When the gas-phase reaction MoO2Br2 + cyclo[OSiH2OSiH2] → MoO2(OSiH2OSiH2Br)Br (second reactant: a molecular model of a siloxane ring of two Si; surface modeled: silica) is calculated with r²SCAN-D4//ωB97X-D3(BJ) (remark: not checked against measurements), the H(products) − H(reactants) at 298 K is -113.4 kJ mol⁻¹.
We ran CCSD(T)//PBE0-D3(BJ) on the gas-phase reaction SiI(CH3)3 → Si(CH2)(CH3)2 + HI (remark: not checked against measurements) and found that its 298 K enthalpy of reaction is 306.6 kJ mol⁻¹.
We ran ωB97M(2)//PBE0-D3(BJ) on the gas-phase reaction WO2(OtBu)2 → WO2(OH)(OtBu) + Me2C=CH2 (remark: not checked against measurements) and found that its molar enthalpy of reaction, Δ_rH_m, at 298 K is 85.7 kJ mol⁻¹.
When SiHCl<sub>3</sub> + NH<sub>2</sub> → SiCl<sub>3</sub> + NH<sub>3</sub> (abstraction, gas phase) is calculated with CCSD(T)//ωB97X-D3(BJ), the H(products) − H(reactants) at 298 K is -57.8 kJ mol⁻¹.
When the gas-phase reaction Se(NEt2)2 → SeH(NEt2) + EtN=CHMe is calculated with PBE0-D3(BJ) (remark: not checked against measurements), the molar enthalpy of reaction, Δ_rH_m, at 298 K is 38.1 kJ mol⁻¹ and the ΔS<sub>rxn</sub> at 298 K and 1 bar is 198 J/(mol K).
We ran PBE0-D3(BJ)//ωB97X-D3(BJ) on the reaction of InCl<sub>3</sub> with SiHCl<sub>3</sub> to form In(SiCl<sub>3</sub>)Cl<sub>2</sub> and HCl in the gas phase (remark: not checked against measurements) and found that its H(products) − H(reactants) at 298 K is 59.3 kJ mol⁻¹.
We ran ωB97M-V//ωB97X-D3(BJ) on the reaction of MoO<sub>2</sub>I<sub>2</sub> with SiH<sub>4</sub> to form MoO<sub>2</sub>(SiH<sub>3</sub>)I and HI in the gas phase (remark: not checked against measurements; a species has a lower, rearranged form) and found that its H(products) − H(reactants) at 298 K is 107.3 kJ mol⁻¹, its free enthalpy of reaction Δ<sub>r</sub>G at 100 °C and 1 bar is 99.6 kJ mol⁻¹, its free enthalpy of reaction Δ<sub>r</sub>G at 200 °C and 1 bar is 97.4 kJ mol⁻¹, its free enthalpy of reaction Δ<sub>r</sub>G at 300 °C and 1 bar is 95.0 kJ mol⁻¹ and its free enthalpy of reaction Δ<sub>r</sub>G at 400 °C and 1 bar is 92.6 kJ mol⁻¹.
When the homogeneous gas reaction GeCl<sub>4</sub> + SiH<sub>2</sub> → GeCl<sub>3</sub>SiH<sub>2</sub>Cl (bond insertion) is calculated with CCSD(T)//ωB97X-D3(BJ), the H(products) − H(reactants) at 298 K is -270.1 kJ mol⁻¹.
We ran PW6B95-D3(BJ)//ωB97X-D3(BJ) on the vapor-phase reaction of the amidinate Ir(Me-amd)(CO) with NH<sub>3</sub> yielding IrH(Me-amd)(NH<sub>2</sub>)(CO) (Me-amd: N,N'-dimethylacetamidinate) (remark: the same calculation in ωB97M-V missed its lab check on transition metals' reaction enthalpies) and found that its H(products) − H(reactants) at 298 K is -115.5 kJ mol⁻¹.
We ran ωB97M-V//PBE0-D3(BJ) on the gas-phase reaction WHF3 → WF2 + HF (remark: not checked against measurements; spin-orbit coupling is treated only roughly; a ground state's spin is unsure) and found that its molar enthalpy of reaction, Δ_rH_m, at 298 K is 233.0 kJ mol⁻¹, its Gibbs free energy of reaction at 298 K and 1 bar is 201 kJ mol⁻¹, its Gibbs free energy of reaction at 500 K and 1 bar is 181 kJ mol⁻¹ and its Gibbs free energy of reaction at 700 K and 1 bar is 162 kJ mol⁻¹.
When the gas-phase reaction CH3CH2CH2N(CH3)CH3 → HN(CH3)2 + CH3CHCH2 is calculated with PBE0-D3(BJ) (remark: not checked against measurements), the 298 K enthalpy of reaction is 84.7 kJ mol⁻¹ and the ΔS<sub>rxn</sub> (298 K, 1 bar) is 176 J/(mol K).
We ran r²SCAN-D4//ωB97X-D3(BJ) on the protolytic elimination of HCl from SiCl<sub>4</sub> + HCOOH to form SiCl<sub>3</sub>OCHO in the gas phase and found that its H(products) − H(reactants) at 298 K is 3.7 kJ mol⁻¹.